{"formula": "monoclinic ZrO2", "case": "diffusion of interstitial helium, q=0", "xc": "CCSD(T) embedded in RPA+", "remark": "this method missed its lab check", "E_mig (within the (1 0 0) plane) [eV]": 1.65}
{"formula": "SiC", "case": "Hf migration by the interstitial mechanism, 3C, charge +4", "xc": "CCSD(T) embedded in RPA+", "remark": "r2SCAN's value in the smaller cell, where this and the later corrections are taken, differs from the larger cell's by 0.23 eV; HSE06's own value at that k-point differs by 0.38 eV from that with the cell's usual sampling, so the defect's levels disperse or its state differs; this method missed its lab check", "migration energy for three-dimensional diffusion [eV]": 2.40}
{"formula": "HfO2", "sg": "P21/c", "case": "C migration by the interstitial mechanism, monoclinic, charge -2", "xc": "r²SCAN", "E_mig within the (1 0 0) plane [eV]": 2.09, "upper bound to the energy barrier for migration in three dimensions [eV]": 2.20}
{"formula": "Fe4CaRbAs4", "sg": "P4/mmm", "case": "calcium vacancy hopping, path: the easiest", "xc": "r2SCAN on a learned potential's paths", "E_mig [eV]": 0.81}
{"formula": "zinc-blende InP", "case": "diffusion of interstitial germanium, q=+2", "xc": "RPA+ on HSE06's orbitals", "migration energy for three-dimensional diffusion [eV]": 1.27}
{"formula": "zinc-blende AlAs", "case": "diffusion of interstitial nitrogen, q=0, unpaired electrons: 1", "xc": "RPA+ on HSE06's orbitals", "remark": "The program warned of lost_moment", "migration energy for three-dimensional diffusion [eV]": 1.72}
{"formula": "zinc-blende GaP", "case": "diffusion of interstitial gold, q=-1", "xc": "HSE06", "migration barrier in all three dimensions [eV]": 1.19}
{"formula": "rock-salt PbTe", "sg": "Fm-3m", "case": "Pb migration by the vacancy mechanism, charge: 2, path: the easiest", "xc": "r2SCAN+rVV10 on a learned potential's paths", "E_mig [eV]": 1.36}